Computed values

Task: estimate the HSE06 hybrid DFT result for gallium-site rhenium (Re(Ga)) in monoclinic InGaZnO4 (P2/m, no. 10) (Ga and Zn ordered in rows, charge +3, spin 1/2, about Cs symmetry, nucleus: In with 6 O at 2.11 to 2.36 Å, 3.72 Å from the atom with the most spin, mean of 2 alike) (remark: the isotropic part lacks core polarization).
Answer: smallest-magnitude principal value of the ¹¹⁵In hyperfine tensor 9.94 MHz, intermediate-magnitude principal value of the ¹¹⁵In hyperfine tensor 10.2 MHz and A(¹¹⁵In) principal value (largest in magnitude) 13.7 MHz

Task: estimate the HSE06 hybrid DFT result for the tin-vacancy pair (Sn(In)–V(In)) in cubic In2O3 (charge -1, spin 1/2, on the In site with 6 O at a mean 2.18 Å and the In site with 6 O at a mean 2.19 Å, about C1 symmetry, nucleus: In with 6 O at 2.12 to 2.23 Å, 4.7 Å from the atom with the most spin) (remark: this charge is never the stable one; the isotropic part lacks core polarization).
Answer: smallest-magnitude principal value of the ¹¹⁵In hyperfine tensor -17.1 MHz, intermediate-magnitude principal value of the ¹¹⁵In hyperfine tensor -19.9 MHz and A(¹¹⁵In) principal value (largest in magnitude) -20.2 MHz